DFT results

According to PET-OMat-S+D3(BJ) (machine-learned potential), trigonal HfSSe (P3m1) (-0.8% (0001) biaxial strain) has a minimum optical phonon frequency ω_min at the Γ point (imaginary modes negative) of 23.07 1/cm.

According to mBEEF, hexagonal TaTiSi (P-62m) has a cell volume per atom of 15.4 A^3/atom.

At the r²SCAN level, orthorhombic Hf2TaNbGe2 (Immm) shows a length of lattice vector a of 3.818 Å, a lattice parameter b of 3.882 Å, a c-axis lattice parameter of 14.77 Å, a mass per unit volume of 11.78 g/cm3, a mean NN distance of 2.752 Å and an average nearest-neighbor distance around Hf (CN = 5) of 2.785 Å.

According to EAM (force field), orthorhombic PtPdAg4 (Pmmm) has a cell volume per atom of 15.8 A^3/atom.

At the r²SCAN level, monoclinic Ca2VAsO7 (Cm) (-0.5% uniaxial deformation along [100]) shows a minimum optical phonon frequency ω_min at the Γ point (imaginary modes negative) of 109.4 1/cm, a mean electronic dielectric constant ε∞ of 3.163 and a n∞ (orientational average) of 1.778.

At the GGA-PBEsol level, monoclinic Y2ZrN3 (C2/m) shows a cell volume per atom of 13.3 A^3/atom.

At the HSE06+D3 level, orthorhombic LuScTe2BrCl (Pmm2) (+1.5% (001) biaxial strain) shows a minimum optical phonon frequency ω_min at the Γ point (imaginary modes negative) of 49.33 1/cm.

According to GFN1-xTB (tight binding), SnGe (F-43m) (+3% biaxial strain in the (001) plane) has a strain energy of 10.59 meV per atom and an average in-plane normal stress (+ tensile, − compressive) of 1.966 GPa.

At the r²SCAN level, rhombohedral Mg2CdZnS4 (R3m) (remark: without LO-TO splitting) shows a highest phonon wavenumber at q = 0 (without LO–TO splitting) of 376 1/cm.

According to PET-OMAD-S (machine-learned potential), CdZn5S5Se (P3m1) (remark: without LO-TO splitting) has a highest phonon wavenumber at q = 0 (without LO–TO splitting) of 346 1/cm.

According to r²SCAN, trigonal Zr2VC2N (P-3m1) has a ρ(300 K) of 92.4 micro-ohm cm.

At the GGA-PBEsol level, rhombohedral In3B2AsSb4 (R3m) shows a Debye characteristic temperature from elastic data of 232.6 K.